Computed values

| Formula | Symmetry | System | Functional | Remark | Result |
|---|---|---|---|---|---|
| KSr2RuO5 | Immm | (010) surface, 6.1 Å film | r2SCAN | not the ground state | average nearest-neighbour interatomic distance 2.106 Å; separation of the film's two opposite outermost atomic planes 5.166 Å; closest atom–atom distance 1.887 Å |
| Ga5N2As2Sb | R3m, #160 | - | HSE06 | - | theoretical E_gap 0.00 eV |
| Ag7Zn2Ga2(010) slab | Imm2, #44 | 17.6 Å thin film | r2SCAN | - | density of states within about 0.2 eV of the Fermi energy 0.279 states/eV per atom |
| SrCrNiP2 | I-4m2 | neutral Cr vacancy, 25-atom cell, from the pure elements | MACE-MPA-0 (machine-learned potential) | - | formation energy 1.01 eV |
| ScAuZnAl(110) slab | F-43m, #216 | 6.8 Å thin film | r2SCAN | - | average nearest-neighbour interatomic distance 2.686 Å; separation of the film's two opposite outermost atomic planes 5.584 Å; closest atom–atom distance 2.640 Å |
| Ag3Zn4Al2 | C2/m, #12 | - | r2SCAN | - | cell parameter a 12.15 Å; cell parameter along the b axis 3.863 Å; c-axis lattice parameter 6.421 Å |
| AgCu2PS4 | Pmn21 | - | HSE06 | - | theoretical largest Eg near the Fermi energy 2.480 eV; theoretical E_gap (HOMO-LUMO) 2.480 eV |
| Ag2Al | P-62m, #189 | Al_i⁰, 27-site supercell | HSE06 | - | density of states within about 0.4 eV of the Fermi energy 0.211 states/eV per atom |
| Ba2LaTaO6 | R-3, #148 | Lu_Ta, substituted fraction x = 1/4 | HSE06 | - | theoretical largest Eg near the Fermi energy 4.061 eV; theoretical E_gap (HOMO-LUMO) 0.000 eV; maximum local spin moment 0.283 Bohr magnetons |
| ScGa5Al2N8 | Cm | Fe substituting for Ga (site 5 of 5), 1 in 10 | r2SCAN | - | ΔE_sub 1.60 eV |
| TlCrVI6 | P312, #149 | - | PBEsol | - | cell volume per atom 36.2 Å³/atom |
| Ir3CuAl4(110) slab | P4/mmm, #123 | 4.2 Å thin film | MACE-MPA-0 (machine-learned potential) | - | surface energy 1.79 J m⁻² |